Simulation summary

| crystal | system | functional | remark | result |
|---|---|---|---|---|
| a-InGaZnO4 (low density, 5.53 g/cc) | O atom (bonded to 2 In and 1 Ga; 2.75 Å from the defect) at interstitial H (charge +1; as a hydroxyl; nearest metals Zn at 2.4 Å, In at 2.6 Å, In at 2.7 Å, Ga at 2.9 Å and In at 3.4 Å) | HSE06 on r²SCAN geometries | such values missed their lab check; a learned potential made the glass; includes a lasting rearrangement of the glass | C_Q (e²qQ/h) of ¹⁷O 4.85 MHz |
| amorphous In2O3 | O atom (bonded to 4 In at 2.10 to 2.24 Å), defect-free, quenched sample 2 | HSE06 on r²SCAN geometries | such values missed their lab check; a learned potential made the glass | C_Q (e²qQ/h) of ¹⁷O -2.75 MHz |
| amorphous indium gallium zinc oxide with an atomic ratio of In:Ga:Zn = 10:1:1 | O atom (bonded to 3 In and 1 Ga at 1.91 to 2.47 Å), defect-free, quenched sample 2 | HSE06 on r²SCAN geometries | such values missed their lab check; a learned potential made the glass | C_Q (e²qQ/h) of ¹⁷O 2.45 MHz |
| amorphous Ga-Zn oxide (Ga:Zn = 1:5) | O atom (bonded to 4 Zn; 3.51 Å from the defect) at an O vacancy (charge +2; the missing O was bonded to 1 Ga and 3 Zn; nearest metals Zn at 2.1 Å, Zn at 2.2 Å, Zn at 2.3 Å, Ga at 2.4 Å and Zn at 3.5 Å) | r²SCAN | such values missed their lab check; a learned potential made the glass; includes a lasting rearrangement of the glass | C_Q (e²qQ/h) of ¹⁷O -2.83 MHz; EFG tensor asymmetry 0.15 |
| amorphous In-Ga-Zn oxide (In:Ga:Zn = 2:2:1) | O atom (bonded to 3 Ga; 3.14 Å from the defect) at interstitial H (charge +1; as a hydroxyl; nearest metals Ga at 2.5 Å, In at 2.7 Å, Ga at 2.8 Å, Zn at 2.8 Å and In at 2.9 Å) | r²SCAN | such values missed their lab check; a learned potential made the glass | C_Q (e²qQ/h) of ¹⁷O 5.53 MHz; EFG tensor asymmetry 0.28 |
| amorphous indium gallium zinc oxide with an atomic ratio of In:Ga:Zn = 1:1:2 | O atom (bonded to 2 Ga and 1 Zn at 1.82 to 1.91 Å), defect-free, quenched sample 1 | r²SCAN | such values missed their lab check; a learned potential made the glass | C_Q (e²qQ/h) of ¹⁷O 5.98 MHz; EFG tensor asymmetry 0.39 |
| amorphous indium gallium zinc oxide with an atomic ratio of In:Ga:Zn = 4:1:1 | O atom (bonded to 3 In and 1 Zn at 2.14 to 2.19 Å) (the higher in coupling of 2 such), defect-free, quenched sample 2 | r²SCAN with semicore states | such values missed their lab check; a learned potential made the glass | C_Q (e²qQ/h) of ¹⁷O 3.33 MHz |
| In-Ga-O in the amorphous phase (In:Ga at. ratio 2:1) | O atom (of a hydroxyl; neighbours Ga at 1.91 Å (which has 5 O), Ga at 2.08 Å (5 O), In at 2.52 Å (6 O); H at 0.978 Å; 0.98 Å from the defect) at interstitial H (charge +1; as a hydroxyl; nearest metals Ga at 2.4 Å, In at 2.4 Å, Ga at 2.6 Å, Ga at 2.6 Å and In at 2.8 Å) | LAK on r²SCAN geometries | such values missed their lab check; a learned potential made the glass; includes a lasting rearrangement of the glass; the sign means little, as η is near 1 | C_Q (e²qQ/h) of ¹⁷O -5.05 MHz; EFG tensor asymmetry 0.79 |
| amorphous indium gallium zinc oxide with an atomic ratio of In:Ga:Zn = 5:1:3 | O atom (bonded to 3 In and 1 Zn; 3.58 Å from the defect) at interstitial H (charge +1; as a hydroxyl; nearest metals Zn at 2.2 Å, Ga at 2.5 Å, In at 2.7 Å, In at 2.7 Å and In at 2.7 Å) | HSE06 on r²SCAN geometries | such values missed their lab check; a learned potential made the glass; the structure isn't a minimum in HSE06 | C_Q (e²qQ/h) of ¹⁷O -2.68 MHz |
| amorphous indium gallium zinc oxide with an atomic ratio of In:Ga:Zn = 1:3:2 | O atom (bonded to 1 In, 1 Ga and 2 Zn at 1.82 to 2.17 Å), defect-free, quenched sample 2 | HSE06 on r²SCAN geometries | such values missed their lab check; a learned potential made the glass | C_Q (e²qQ/h) of ¹⁷O -3.30 MHz |
| amorphous indium gallium zinc oxide with an atomic ratio of In:Ga:Zn = 1:2:1 | O atom (bonded to 2 In and 1 Ga; 3.07 Å from the defect) at an O vacancy holding one H (charge -1; as H on metal; the missing O was bonded to 3 In and 1 Ga; nearest metals Ga at 2.3 Å, In at 2.3 Å, In at 2.4 Å, In at 2.5 Å and Zn at 3.1 Å) | HSE06 on r²SCAN geometries | such values missed their lab check; a learned potential made the glass; it may ionize in a larger cell; metals trap two of the electrons, and in HSE06 such forms are almost never as stable as charge +1; includes a lasting rearrangement of the glass | C_Q (e²qQ/h) of ¹⁷O 5.34 MHz |
| Ga-Zn-O in the amorphous phase (Ga:Zn at. ratio 1:1) | O atom (bonded to 3 Ga at 1.84 to 2.01 Å), defect-free, quenched sample 2 | r²SCAN with semicore states | such values missed their lab check; a learned potential made the glass | C_Q (e²qQ/h) of ¹⁷O 5.98 MHz |
| amorphous indium gallium zinc oxide with an atomic ratio of In:Ga:Zn = 1:3:6 | O atom (bonded to 1 In and 2 Zn; 3.00 Å from the defect) at interstitial H (charge -1; as H on metal; nearest metals Ga at 1.6 Å, Zn at 2.1 Å, In at 2.7 Å, Zn at 3.2 Å and Ga at 3.3 Å) | LAK on r²SCAN geometries | such values missed their lab check; a learned potential made the glass; usually not the lowest form at this charge; includes a lasting rearrangement of the glass | C_Q (e²qQ/h) of ¹⁷O 4.89 MHz |
| amorphous indium gallium zinc oxide with an atomic ratio of In:Ga:Zn = 3:1:2 | O atom (bonded to 1 In, 1 Ga and 1 Zn; to 2 In, 1 Ga and 1 Zn without the defect; 3.43 Å from the defect) at interstitial H (charge -1; as a hydroxyl; nearest metals Zn at 2.3 Å, In at 2.4 Å, In at 2.7 Å, In at 2.8 Å and In at 3.0 Å) | HSE06 on r²SCAN geometries | such values missed their lab check; a learned potential made the glass; metals trap two of the electrons, and in HSE06 such forms are almost never as stable as charge +1; includes a lasting rearrangement of the glass | C_Q (e²qQ/h) of ¹⁷O 3.54 MHz |
| In-Zn-O in the amorphous phase (In:Zn at. ratio 1:3) | O atom (bonded to 1 In and 3 Zn; 3.91 Å from the defect) at an O vacancy (charge +2; the missing O was bonded to 2 In and 2 Zn; nearest metals In at 1.6 Å, Zn at 2.8 Å, In at 2.8 Å, Zn at 3.2 Å and Zn at 3.2 Å) | LAK on r²SCAN geometries | such values missed their lab check; a learned potential made the glass; includes a lasting rearrangement of the glass | C_Q (e²qQ/h) of ¹⁷O -1.55 MHz |
| amorphous indium gallium zinc oxide with an atomic ratio of In:Ga:Zn = 2:1:1 | O atom (bonded to 1 In and 2 Ga; 2.59 Å from the defect) at interstitial H (charge +1; as a hydroxyl; nearest metals In at 2.7 Å, In at 2.7 Å, In at 2.8 Å, In at 3.2 Å and Ga at 3.4 Å) | HSE06 on r²SCAN geometries | such values missed their lab check; a learned potential made the glass | C_Q (e²qQ/h) of ¹⁷O 5.41 MHz |
| In-Zn-O in the amorphous phase (In:Zn at. ratio 2:1) | O atom (bonded to 1 In and 3 Zn; 2.45 Å from the defect) at an O vacancy holding two H (charge +2; as one H on metal and a hydroxyl; the missing O was bonded to 2 In and 2 Zn; nearest metals In at 2.0 Å, Zn at 2.1 Å, In at 2.7 Å, Zn at 3.3 Å and Zn at 3.4 Å) | HSE06 on r²SCAN geometries | such values missed their lab check; a learned potential made the glass | C_Q (e²qQ/h) of ¹⁷O -2.37 MHz |
| In-Zn-O in the amorphous phase (In:Zn at. ratio 1:1) | O atom (bonded to 2 In and 1 Zn; 3.42 Å from the defect) at an O vacancy (charge 0; the missing O was bonded to 3 In and 1 Zn; nearest metals In at 2.0 Å, In at 2.4 Å, Zn at 2.6 Å, In at 2.8 Å and Zn at 3.4 Å) | LAK on r²SCAN geometries | such values missed their lab check; a learned potential made the glass | C_Q (e²qQ/h) of ¹⁷O 4.87 MHz |
| amorphous In-Ga-Zn oxide (In:Ga:Zn = 2:1:2) | O atom (bonded to 2 Ga and 2 Zn at 1.85 to 2.36 Å), defect-free, quenched sample 3 | r²SCAN | such values missed their lab check; a learned potential made the glass | C_Q (e²qQ/h) of ¹⁷O 2.60 MHz; EFG tensor asymmetry 0.58 |
| Ga-Zn-O in the amorphous phase (Ga:Zn at. ratio 5:1) | O atom (bonded to 3 Ga at 1.86 to 1.94 Å), defect-free, quenched sample 2 | LAK on r²SCAN geometries | such values missed their lab check; a learned potential made the glass | C_Q (e²qQ/h) of ¹⁷O 5.87 MHz |